First-principles data

(32-53) twin-matrix interface in HCP ruthenium; PBEsol + Landauer transport (remark: the same calculation in r2SCAN missed its lab check); area-specific resistance: 0.670 fΩ m²; mean electron reflection probability: 51.5 %; Landauer conductance per unit area: 0.7683 ×10¹⁵ S/m²
gas-phase reaction HF + cyclo[OSiH2OSiH2] → HOSiH2OSiH2F, second reactant: a molecular model of a siloxane ring of two Si; surface modeled: silica; transition-state theory with Eckart tunneling on r²SCAN-D4//ωB97X-D3(BJ) (remark: not checked against measurements); log₁₀ of the rate coefficient in cm³ molecule⁻¹ s⁻¹ at 100 °C in the high-pressure limit: -15.1; log₁₀ of the rate coefficient in cm³ molecule⁻¹ s⁻¹ at 200 °C in the high-pressure limit: -14.5; log₁₀ of the rate coefficient in cm³ molecule⁻¹ s⁻¹ at 300 °C in the high-pressure limit: -14.2; log₁₀ of the rate coefficient in cm³ molecule⁻¹ s⁻¹ at 400 °C in the high-pressure limit: -13.9